{"compound": "Ge6InSi4Sn5", "space_group": "P1", "system": "dopants on mutually distant sites", "method": "DFT-r2SCAN", "remark": "doubtful: the reference from which the result counts may be unsound", "pair interaction energy E_int (negative values indicate attraction) [eV]": 0.156}